Computed values

[DFT (r2SCAN)] AlGaSeSTe [Cc]: optical transition energy (median) = 5.758 eV, ΔH_mix relative to Ga2SeSTe (Cc) and Al2SeSTe (Cc) = 8.677 meV per atom
[rVV10] ZrTaS4 [P2/m], neutral Zr-site vacancy (VZr), 24-atom cell, from the pure elements: formation enthalpy = 4.40 eV
[DFT-PBEsol] VTe5, 2D sheet: density of states N(E) averaged over approximately E_F ± 0.4 eV = 0.442 states/eV per atom, electron spin polarization in an energy window around E_F = 42.93 %, maximum site-projected spin moment = 1.168 μB
[DFT (r2SCAN)] NiRh5S8 [I-4m2], neutral Rh-site vacancy (VRh) (4-fold site), 28-atom cell: density of states N(E) averaged over approximately E_F ± 0.4 eV = 0.644 states/eV per atom